| crystal | symmetry | method | remark | result |
|---|---|---|---|---|
| cesium niobium chloride (Cs3NbCl7) | P4/mbm | r2SCAN+rVV10 | - | hull distance 37 meV atom⁻¹; energy of cohesion 3.73 eV per atom; mass density 3.42 g/cm3 |
| MgHf2Rh4Zn intermetallic | R-3m | DFT-r2SCAN | - | shear modulus μ 80.0 GPa; modulus of elasticity 210 GPa; Poisson's ratio (μ) 0.31; mass density 11.5 g/cm3; inverse volume compressibility 185 GPa; elastic anisotropy index Aᵁ 0.04 |
| rubidium manganese vanadium sulfide (Rb2MnVS4) | Fddd | r2SCAN+rVV10 | - | Rb-site Vzz -3.40 ×10²¹ V/m²; ηQ(Rb) 0.90; Rb quadrupolar coupling constant CQ (absolute value) 11.0 MHz; position of the highest-frequency peak in the rubidium NQR spectrum 6.19 MHz; Mn-site Vzz -4.15 ×10²¹ V/m²; ηQ(Mn) 0.24 |
| copper scandium zirconium selenide (CuScZrSe4) | Imma | DFT-r2SCAN | - | solar-weighted absorptance of an optically thick sample 64 %; daylight transmission at 10 nm thickness 31 %; width of the photon-energy range with hyperbolic dispersion 0.00 eV; average interband ε₂ between 800 and 2500 nm 2.8 |
| calcium cadmium fluoride (CaCd4F10) | I4/mmm | r2SCAN shifted to the HSE06 gap | - | E_onset (direct absorption, α = 1/μm) 6.22 eV; calculated E_onset − Eg 0.73 eV; E_onset (direct absorption, α = 10/μm) 6.63 eV; α_direct at λ = 589 nm 0.00 per μm; η_max of an ideal 0.5 μm thick solar cell (direct transitions only) 0.0 % |
| ordered K0.75Na0.25Si | P2_1/c | r2SCAN with spin–orbit coupling | - | r2SCAN Eg w/ SOC 1.50 eV |
| PuGeF7 | P21 | r2SCAN+U | - | saturation magnetisation μ_0M_s 0.45 T |
| MnC6O6N2H6S2F6 | P-1 | r2SCAN+U+rVV10 | - | total magnetic moment per atom 0.17 μB/atom |
| Cs2Cd3Te4 | Ibam | r2SCAN+rVV10 | - | m*h,∥c 0.34 m_e; m*h,b 2.0 m_e; effective mass of holes in the a direction 2.2 m_e |
| Cu12ZnAl3 | P4/mmm | DFT-r2SCAN | - | shear modulus μ 46.3 GPa; modulus of elasticity 126 GPa; Poisson's ratio (μ) 0.36; mass density 7.84 g/cm3; inverse volume compressibility 150 GPa; elastic anisotropy index Aᵁ 5.8 |
| K2TlLaI6 | R3 | r2SCAN+rVV10 | - | calculated spin-orbit-corrected direct band-gap energy 3.10 eV |
| lithium barium gallium sulfide (LiBa2GaS4) | P2_1/m | r2SCAN+rVV10 | - | shear modulus μ 23.7 GPa; modulus of elasticity 60.9 GPa; Poisson's ratio (μ) 0.29; mass density 4.03 g/cm3; inverse volume compressibility 46.9 GPa; elastic anisotropy index Aᵁ 1.2 |
| Au4La2GeSi3 | P-4m2 | DFT-r2SCAN | - | La-site Vzz 3.23 ×10²¹ V/m²; ηQ(La) 0.26; La quadrupolar coupling constant CQ (absolute value) 16.1 MHz; position of the highest-frequency peak in the lanthanum NQR spectrum 3.42 MHz; Ge-site Vzz -9.33 ×10²¹ V/m²; ηQ(Ge) 0.00 |
| Fe5Rh3 intermetallic | Cmmm | DFT-r2SCAN | - | average Fe Bader charge 0.45 e; average Rh Bader charge -0.75 e |
| silver palladium fluoride (Ag2PdF4) | I4/mmm | DFT-r2SCAN | - | average electron effective mass 0.84 m_e |
| magnesium nickel silicide (Mg2NiSi) | P6_3/mmc | DFT-r2SCAN | - | λ_dip (reflectance) 480 nm; reflectivity at the bottom of the spectral dip 47 % |
| europium(II) borohydride | Fdd2 | r2SCAN shifted to the HSE06 gap | - | n (E ∥ a, λ = 589 nm) 1.70; real part of the refractive index for E ∥ b at 589 nm 1.72; RI at 589 nm (along c) 1.74 |
| dysprosium protactinium sulfide (DyPaS4) | P2/m | r2SCAN+rVV10 | - | shortest Pa–S distance 2.60 angstrom; shortest Dy–S distance 2.73 angstrom |
| Sr3Co2TiO9 | C2 | DFT-HSE06 | - | calculated single-spin-channel band gap 1.79 eV |
| Ti3RhPdIn3 | P-6 | DFT-r2SCAN | - | plasma frequency ωp 3.02 eV; rms electron group velocity at EF 2.92 ×10⁵ m/s; ρ·λ 17.8 ×10⁻¹⁶ Ω m²; min. plasma freq. 2.21 eV; maximum plasma frequency 4.19 eV; electrical resistivity times electron mean free path (ρ·λ) for transport along the best axis 11.3 ×10⁻¹⁶ Ω m² |
| La2Pd2Al intermetallic | C2/c | DFT-r2SCAN | metallic, and in good metals electrons carry most of the heat | B/G 3.14; vl 3.91 km/s; transverse elastic wave velocity vt 1.85 km/s; average sound velocity 2.08 km/s; Debye temperature 217 K; minimum lattice thermal conductivity κ_min 0.52 W/mK |
| MoPO4F | C2/m | DFT-HSE06 | - | magnitude of the largest Mo magnetic moment within atomic spheres 1.07 Bohr magnetons |
| potassium indium plutonium chloride (KIn2PuCl6) | R3 | r2SCAN+rVV10 | - | hull distance 71 meV atom⁻¹; energy of cohesion 3.60 eV per atom; mass density 3.83 g/cm3; E_form (SOC) -1.810 eV per atom |
| C6H14N4O4S | C2/c | DFT-HSE06 | - | calculated energy gap 6.43 eV |